## Ba$_2$N$_2$F (space group No. 15), (010) surface, 8.2 Å thick film
DFT-r2SCAN results
E$_{surf}$: 0.63 J/m^2

## Pt$_2$NiCu$_3$ (space group No. 12), (100) surface, 11.7 Å thick film
SevenNet-l3i5 (machine-learned potential) results
E$_{surf}$: 1.87 J/m^2

## Ti$_3$V (space group No. 63), (001) surface, 8.5 Å thick film
DFT-r2SCAN results
E$_{surf}$: 2.00 J/m^2

## ScHfNi (space group No. 62), (001) surface, 15.3 Å thick film
optB86b-vdW results
remark: doubtful: it includes the strain energy of another functional's geometry
E$_{surf}$: 1.93 J/m^2

## UNCl (uranium nitride chloride) (space group No. 129), (100) surface, 11.4 Å thick film
DFT-r2SCAN results
remark: doubtful: it includes the strain energy of another functional's geometry
E$_{surf}$: 0.79 J/m^2

## V$_2$FeNiSn$_2$ (space group No. 122), (110) surface, 4.1 Å thick film
MACE-MPA-0 (machine-learned potential) results
E$_{surf}$: 1.43 J/m^2

## TaNbW2 (space group Fm-3m), (110) surface, 4.5 Å film
PET-OMAD-S (machine-learned potential) results
E$_{surf}$: 2.88 J/m^2

## Ag2ClBr (space group Fmm2), (100) surface, 16.8 Å film
DFT-PBEsol results
E$_{surf}$: 0.09 J/m^2

## La$_2$Ni$_2$Au (space group No. 65), (100) surface, 7.8 Å thick film
r²SCAN+rVV10 results
E$_{surf}$: 1.42 J/m^2

## GaAl$_2$C (space group No. 194), (10$\bar{1}$0) surface, 5.3 Å thick film
DFT-HSE06 results
remark: doubtful: it includes the strain energy of another functional's geometry
E$_{surf}$: 1.32 J/m^2

## Pr$_2$NBi (space group No. 129), (100) surface, 4.6 Å thick film
MACE-MPA-0 (machine-learned potential) results
E$_{surf}$: 0.69 J/m^2

## ordered IrIn$_{0.5}$Ga$_{0.5}$ (space group No. 123), (110) surface, 8.4 Å thick film
r²SCAN+SOC results
E$_{surf}$: 1.62 J/m^2

## TiPdAl (space group No. 194), (10$\bar{1}$0) surface, 15.4 Å thick film
MS-B86bl results
remark: doubtful: it includes the strain energy of another functional's geometry
E$_{surf}$: 2.04 J/m^2

## TaCo$_2$Ni (space group No. 119), (100) surface, 5.4 Å thick film
EAM (force field) results
E$_{surf}$: 2.18 J/m^2

## HfTeH$_2$ (space group No. 160), (11$\bar{2}$0) surface, 7.1 Å thick film
DFT-PBEsol results
E$_{surf}$: 0.80 J/m^2

## Ca2ZrO4 (space group Pbam), (100) surface, 5.7 Å film
DFT-r2SCAN results
E$_{surf}$: 1.56 J/m^2

## Ba$_2$SnTe$_3$ (space group No. 15), (001) surface, 9.0 Å thick film
PET-OMAD-S (machine-learned potential) results
E$_{surf}$: 0.30 J/m^2

## Zr$_2$O (space group No. 164), (11$\bar{2}$0) surface, 4.9 Å thick film
HSE12 results
remark: doubtful: it includes the strain energy of another functional's geometry
E$_{surf}$: 1.91 J/m^2

## ordered Zr$_{0.5}$Ti$_{0.5}$AsTe (space group No. 44), (100) surface, 5.4 Å thick film
DFT-r2SCAN results
remark: doubtful: it includes the strain energy of another functional's geometry
E$_{surf}$: 0.85 J/m^2

## Si$_2$CGe (space group No. 12), (010) surface, 7.0 Å thick film
DFT-r2SCAN results
remark: doubtful: it includes the strain energy of another functional's geometry
E$_{surf}$: 0.84 J/m^2

## face-centered cubic elemental rhodium, (001) surface, 9.4 Å thick film
CHGNet 0.3.0 (machine-learned potential) results
E$_{surf}$: 1.78 J/m^2

## WAlO$_4$ (space group No. 14), (010) surface, 9.0 Å thick film
DFT-HSE06 results
remark: doubtful: it includes the strain energy of another functional's geometry
E$_{surf}$: 0.92 J/m^2

## Sc$_4$ZrRh$_5$ (space group No. 123), (110) surface, 9.0 Å thick film
vdW-DF results
remark: doubtful: it includes the strain energy of another functional's geometry
E$_{surf}$: 1.54 J/m^2

## Al4PAsSb2 (space group P3m1), (11-20) surface, 10.3 Å film
HISS results
remark: doubtful: it includes the strain energy of another functional's geometry
E$_{surf}$: 0.60 J/m^2

## Ga$_2$AlN$_3$ (space group No. 20), (110) surface, 12.7 Å thick film
DFT-PBEsol results
E$_{surf}$: 3.50 J/m^2

## Cs$_4$RuO$_4$ (space group No. 87), (001) surface, 8.8 Å thick film
DFT-PBEsol results
remark: not the ground state
E$_{surf}$: 0.22 J/m^2

## ordered In$_{1.5}$Al$_{0.5}$NAs (space group No. 8), (010) surface, 3.6 Å thick film
DFT-PBEsol results
E$_{surf}$: 0.41 J/m^2

## Ba$_2$Pt$_2$In (space group No. 15), (010) surface, 9.3 Å thick film
PET-MAD-S 1.6 (machine-learned potential) results
E$_{surf}$: 0.81 J/m^2

## VRh3 (space group P63/mmc), (0001) surface, 6.4 Å film
r²SCAN+rVV10 results
E$_{surf}$: 2.87 J/m^2

## La$_4$AgAl (space group No. 123), (110) surface, 8.2 Å thick film
MACE-MPA-0 (machine-learned potential) results
E$_{surf}$: 0.68 J/m^2

## MgZn$_2$Se$_3$ (space group No. 119), (100) surface, 8.1 Å thick film
DFT-HSE06 results
E$_{surf}$: 0.39 J/m^2

## TaRh2 (space group I41/amd), (001) surface, 6.0 Å film
DFT-r2SCAN results
E$_{surf}$: 2.85 J/m^2